{"formula": "AlN", "sg": "F-43m", "case": "Be on Al's site at the intrinsic stacking fault on (111), defect charge of -1", "xc": "r2SCAN (VASP)", "Bader charge on Be at the site closest to the fault plane [e]": 1.7, "minimum Be–N separation for the site nearest the fault plane [angstrom]": 1.810, "off-center displacement of Be at the site closest to the fault plane [angstrom]": 0.03, "QTAIM charge of Be at a site remote from the fault [e]": 1.7, "d_min(Be–N) far from the fault [angstrom]": 1.839, "off-site shift Δr(Be) at a site remote from the fault [angstrom]": 0.00}
{"formula": "Ga monomer on bare MgO(100)", "xc": "transition-state theory on rev-vdW-DF2 with r2SCAN+rVV10's prefactor", "remark": "the same calculation in r2SCAN+rVV10 missed its lab check on barriers; only a scale, as the barrier is under 3 kT", "adatom hop rate per path along the easy diffusion direction at 25 °C [s⁻¹]": 1e+11, "adatom hop rate per path along the easy diffusion direction at 100 °C [s⁻¹]": 1.7e+11, "adatom hop rate per path along the easy diffusion direction at 250 °C [s⁻¹]": 3.1e+11, "adatom hop rate per path along the easy diffusion direction at 400 °C [s⁻¹]": 4.3e+11}
{"formula": "diamond cubic Si", "sg": "Fd-3m", "case": "Ga–Au complex (Ga_Si–Au_Si), charge 0, spin 1, about C3v symmetry, nucleus: Si with 4 Si at 2.35 to 2.36 Å, 7.72 Å from the atom with the most spin, mean of 6 alike", "xc": "DD-PBE0 on HSE06 geometries", "remark": "the ground state is unsure; the isotropic part lacks core polarization", "A_iso(²⁹Si) [MHz]": -2.91, "anisotropic ²⁹Si hyperfine constant b (A∥ = a + 2b) [MHz]": -0.99}
{"formula": "antimony at the coincidence interface joining the (111) face of copper to the tantalum-terminated (0001) face of trigonal Ta₂N", "case": "areal solute density 1/0.72 nm⁻², commensurate 13:9 surface cells, θ = 13.9°, ε(Ta₂N) = -1.2%, -1.2%", "xc": "PBEsol", "remark": "not checked against measurements; an idealized interface, with no sites tried inside the Ta2N", "solute binding energy at the most stable site relative to a substitutional site in bulk Cu, negative if bound [eV]": -0.29}
{"formula": "bare, unpassivated (100) TiN", "case": "surface Ti atom (bonded to 5 N, and to Cl of the adsorbate; level with the adsorbate-free surface's top heavy atom; one of 2 alike) beside the adsorbed product of the step TiCl4 → TiCl3* + Cl*, adsorbed at an areal density of 0.86/nm²", "xc": "r2SCAN on r2SCAN+rVV10 geometries", "remark": "not fully relaxed in its magnetic state; the product may have lower forms", "ground-state Bader charge of Ti [e]": 1.82, "final-state Bader charge of Ti, including the core-hole charge [e]": 1.44, "ground-state spin moment localized on Ti [μ_B]": 0.00, "local spin moment of Ti in the presence of the core hole [μ_B]": -0.20}
{"formula": "a shorted capacitor of polar (Pca21) Hf0.5Zr0.5O2 (001) between Mo(110) electrodes", "case": "8 cation planes thick, ordered alloy, bcc Mo strained to fit the film, single domain, polarization counted from cubic fluorite, with Sn in place of all the outermost cations at its top interface", "xc": "PBEsol on r2SCAN+rVV10 geometries", "remark": "not checked against measurements; an interface reacted", "ferroelectric modulation of the two-interface mean electron barrier (P↑ minus P↓) [eV]": -0.24, "excess energy of the P↑ state over the P↓ state [J/m²]": -0.75}
{"formula": "Ti-O bond-breaking reaction in wet etching of Ti silicate by aqueous H₃PO₄ (cluster model Ti(OSiH₃)₂(OH)-OSiH₃)", "case": "explicit solvation by 3 extra H2O, etchant conc. 1 M, alternate mechanism to the lowest found, via initial addition of the new ligand to the metal", "xc": "PBE0-D3(BJ)/SMD//B3LYP-D4", "remark": "this method missed its lab check; rough, as a constrained structure stands in for a saddle; the metal has fewer neighbors than in many solids, so may react far more easily than its film; the metal may hold too few waters; ωB97M-V's barriers on metals are below measured ones; forms with a further bridge, which can be much lower, were left out", "activation free energy at 25 °C (largest rise from the reactants or any earlier minimum) [kJ mol⁻¹]": 36.8}
{"formula": "cubic diamond (C)", "case": "substitutional Re (Re_C), N↑ − N↓ equivalent to 2 μB at q = +1 and 1 μB at q = 0", "xc": "HSE06", "(+/0) level relative to the valence band maximum [eV]": 1.55, "(+/0) level's depth below the conduction band minimum [eV]": 3.75}
{"formula": "amorphous gallium-zinc oxide (1:2 Ga:Zn)", "case": "O atom (bonded to 1 Ga and 2 Zn at 1.85 to 1.94 Å), quenched structure 5, no defects", "xc": "r2SCAN with semicore states", "remark": "such values missed their lab check; a learned potential made the glass", "C_Q(¹⁷O) [MHz]": 4.11}
{"formula": "reaction Mo(N(CH3)2)4* + H* → Mo(N(CH3)2)3* + HN(CH3)2* on Mo(321) precovered with 10.8 H per nm²", "case": "simulation cell of 1.67 nm² in the surface plane", "xc": "rev-vdW-DF2", "remark": "this method missed its lab check on clean surfaces' barriers; only an estimate, as no saddle converged", "E_act vs. separately adsorbed reactants [eV]": 1.02}
{"formula": "cassiterite (SnO₂)", "case": "Zn–F complex (Zn_Sn–F_O), global-minimum configuration found for each charge state", "xc": "HSE06", "remark": "not checked against measurements", "defect relaxation volume for q = 0 [Å3]": 2.6}
{"formula": "reaction Ru(C2H5)Cp(CO)2* + O* → Ru(C2H5)(CO)2* + cyclo[CH(O)CHCHCHCH]* on Ru(0001) precovered with 7.5 O per nm²", "case": "simulation cell of 1.59 nm² in the surface plane", "xc": "RPBE//rev-vdW-DF2", "remark": "an adsorbed state may be short-lived; the barrier may be far too high, as the path may not begin at the reactant's lowest pose; the barrier may be too low, as DFT didn't follow the whole path; DFT didn't follow the whole path", "E_act vs. separately adsorbed reactants [eV]": 2.85}
{"formula": "free-standing (001) slab of antipolar orthorhombic (Pbca) ZrO₂ with 6 cation layers", "case": "Miller indices on a 10.1 × 5.3 × 5.1 Å lattice, bare, 1 La dopant(s) on Zr sites + 1 H interstitial(s) per 53 Å², dopants in the first cation plane", "xc": "r2SCAN on r2SCAN+rVV10 geometries", "remark": "the same calculation in r2SCAN+rVV10 missed its lab check; includes a lasting rearrangement of the host; includes a rearrangement of a face with the dopants in the middle", "seg. energy w.r.t. mid-film (negative means favorable) [eV per La]": -2.544}
{"formula": "antipolar orthorhombic Pbca Hf₀.₇₅Zr₀.₂₅O₂ with a strontium cation fraction of 3.12% and a compensating oxygen-vacancy concentration of 1.56% of O sites", "case": "cell and ions relaxed to zero stress, single Hf₂₃Zr₈SrO₆₃ SQS cell", "xc": "PBEsol", "remark": "not checked against measurements", "relative energy with respect to the ferroelectric Pca2_1 phase [meV per formula unit]": -16.1}
{"formula": "adsorbed silicon atom on the Si-terminated surface of (112)-oriented C11b MoSi₂", "case": "as-cleaved surface cell kept, top atoms shifted to the lowest minimum found", "xc": "r²SCAN", "remark": "not checked against measurements; a lower path may exist; may depend on the cell's size; this form of the face wouldn't be stable in equilibrium", "effective attempt frequency ν* (Vineyard) for migration along [11-1] [THz]": 5.1, "imaginary frequency of the transition state for diffusion along [11-1] (absolute value) [THz]": 3.6}
{"formula": "O interstitial near the amorphous HfO₂/amorphous In₃GaZn₂O₈ interface", "case": "site 0.3 Å deep on the a-In₃GaZn₂O₈ side of interface 2, coordination 1 Hf + 1 In + 1 O for q = 0, 2 Hf + 1 In for q = -2", "xc": "TASK", "remark": "one site in one model; shallow levels aren't counted; its depth differs with its charge", "stable defect charge at E_F − E_V = 0, with E_V that of a-In₃GaZn₂O₈ [e]": 0.00, "stable charge state with the Fermi level at the conduction band minimum of a-In₃GaZn₂O₈ [e]": -2}
{"formula": "a-In–Ga–Zn–O with cation ratio In:Ga:Zn = 1:4:1", "case": "Zn atom (bonded to 4 O; 3.44 Å from the defect) at an O vacancy with one H 3.1 Å away (charge -1; as H on metal; the missing O was bonded to 3 Ga; the metals nearest to the vacant site are Ga at 1.6 Å, Ga at 2.3 Å, Ga at 2.6 Å, Ga at 3.0 Å and Zn at 3.2 Å)", "xc": "LAK on r2SCAN geometries", "remark": "such values missed their lab check; a learned potential made the glass; it may ionize in a larger cell; metals trap two of the electrons, and in HSE06 such forms are almost never as stable as charge +1; includes a lasting rearrangement of the glass", "⁶⁷Zn NQCC (C_Q) [MHz]": 55.7}
{"formula": "amorphous GeSe2", "case": "one CO molecule, at one cell's lowest site, centred 3.2 Å from the nearest atom of the undisturbed glass, closest contact C to Se 3.22 Å", "xc": "rev-vdW-DF2 on r2SCAN+rVV10 geometries", "remark": "not checked against measurements; a learned potential made the glass", "energy of solution from the gas phase (negative if energetically favourable) [eV]": -0.20}
{"formula": "a free-standing (011) film of 8 cation layers cut from polar orthorhombic (Pca21) HfO2", "case": "polar axis c, with 3 × (O replaced by 2 F) on each face per 37 Å² cell", "xc": "r2SCAN+rVV10", "remark": "not checked against measurements; the bare film is only metastable", "ionisation potential shift relative to the clean slab (measured from the bulk valence band maximum, averaged over the two faces) [eV]": 2.98}
{"formula": "InGaZnO₄", "sg": "P2/m", "case": "F–Li complex (Fᵢ–Li_Zn), cation-ordered structure, total magnetic moment 4 μB for q = +2 and 3 μB for q = +1", "xc": "DD-r2SCAN", "remark": "the same atoms are lower as another defect; from an extrapolated curve; such barriers missed their lab check, and real ones can be far lower", "classical barrier for electron capture at charge state +2 (configuration-coordinate diagram) [eV]": 0.62, "Marcus barrier for electron capture in charge state +2 [eV]": 0.91, "classical thermal barrier for hole capture from the 1D configuration-coordinate model, starting charge state +1 [eV]": 0.05, "hole capture barrier from Marcus theory (initial charge state +1) [eV]": 0.07}
{"formula": "gaseous PdCp2⁺", "case": "doublet, cation of: bis(cyclopentadienyl)palladium", "xc": "ωB97X-D3(BJ)", "remark": "a structure keeps a stray imaginary mode", "zero-point energy correction [eV]": 4.574}
{"formula": "reaction Rh(CH2CHCHCH2)(Cp)* → Rh(CH2CHCCH2)(Cp)* + H* on Rh(111) precovered with 7.6 CO per nm²", "case": "simulation cell of 1.57 nm² in the surface plane", "xc": "r2SCAN+rVV10//rev-vdW-DF2", "remark": "the same calculation in rev-vdW-DF2 missed its lab check on clean surfaces' barriers; an adsorbate's ring lies on the surface, and has nearly left its metal; the slab's lower magnetic state isn't used", "forward barrier E_a,fwd, referenced to the adsorbed reactant [eV]": 1.26}
{"formula": "Si2N2O", "sg": "Cmc21", "case": "Al on Si's site next to B on Si's site, charge +1, spin 3/2, about C1 symmetry, nucleus: N with 1 B at 1.66 Å and 2 Si at 1.81 to 1.82 Å, 2.58 Å from the atom with the most spin", "xc": "r2SCAN on HSE06 geometries", "remark": "in a test radical the isotropic part was over 25% off the all-electron value", "isotropic part of the nitrogen-14 hyperfine tensor [MHz]": 16.3, "nitrogen-14 anisotropic hyperfine parameter (A∥ − a)/2 [MHz]": 11.0}
{"formula": "an α-In2Se3-type monolayer of In2S2Se (S-In-S-In-Se from the bottom)", "case": "the polar form is the one with its fourfold metal below, in a form with sixfold metals and the middle anion centred (AbCaB), on the polar form's lattice", "xc": "r2SCAN+rVV10", "remark": "not checked against measurements", "total energy referenced to the polar state [meV per 5-atom cell]": 89.08}